compound; space group; case; measured; theory; calculated band gap [eV]
Sn5ZnO6; Cm, no. 8; -; -; HSE06 hybrid DFT; 1.39
orthorhombic caesium lead bromide; -; (001) biaxial strain, ε = +1.2%; -; PBE0; 4.37
InGa2Al2P5; Imm2; -1.2% biaxial strain in the (010) plane; -; HSE06 hybrid DFT; 2.06
ZrSbS2; Pmm2; -; -; r2SCAN meta-GGA; 0.00
Ge2As2Te5; P-3m1; -; -; rev-vdW-DF2; 0.28
MgZnPI; P3m1, no. 156; (0001) biaxial strain, ε = +1.6%; -; GW (G₀W₀@PBE); 1.87
titanium monosilicide; Cmcm, no. 63; -; TiSi (Pnma): band gap = 0 eV (metallic, no gap); DFT (PBE); 0.00
ordered LiTa0.5Nb0.5O3; R-3, no. 148; [0001] axis strained uniaxially by -3.6%; -; DFT (PBEsol); 2.82
SnSi5; P3m1, no. 156; -; -; HSE06 hybrid DFT; 0.57
NiMgZn2; P4/mmm, no. 123; -; -; DFT-LDA; 0.00
ordered Ba0.5Ca0.5TiO3; I-42m, no. 121; at the lattice parameters of SrCaTi2O6; -; HSE06 hybrid DFT; 3.70
WVS2Se2; P3m1, no. 156; (0001) biaxial strain, ε = -1%; -; vdW-DF-cx; 0.00